Computed values

When WS<sub>3</sub> in P4/nmm is calculated with DFT-PBEsol (remark: doubtful: it includes the strain energy of another functional's geometry), the energy relative to the P6/mmm phase is 12.94 meV atom⁻¹.